formula; symmetry; case; theory; remark; smallest-magnitude principal value of the ²⁷Al hyperfine tensor [MHz]; aluminum-27 A-tensor principal value ranked second by magnitude [MHz]; principal ²⁷Al hyperfine coupling of largest magnitude [MHz]
wurtzite AlN; P63mc; Ge on Al's site next to a vacancy of Al, charge +1, spin 3/2, about Cs symmetry, nucleus: Al with 4 N at 1.87 to 1.89 Å, 1.88 Å from the atom with the most spin, mean of 2 alike; DFT-HSE06; the isotropic part lacks core polarization; -8.66; -9.68; -9.90